Computed values

Formula & Space group & Case & Functional & Result \\
\hline
trigonal Hf2 N4 V1 Zr1 & P3m1, No. 156 & lattice parameters set to Hf$_2$ZrTaN$_4$ values & r2SCAN & average distance from each atom to its closest neighbor 2.236 Å; mean distance d$_{avg}$ of the 6 nearest atoms from the V site 2.186 Å \\
trigonal Ag1 Ga2 Ni2 & P-3m1, No. 164 & lattice parameters set to Pt$_2$AgGa$_2$ values & r2SCAN & average distance from each atom to its closest neighbor 2.600 Å; mean distance d$_{avg}$ of the 8 nearest atoms from the Ni site 2.644 Å \\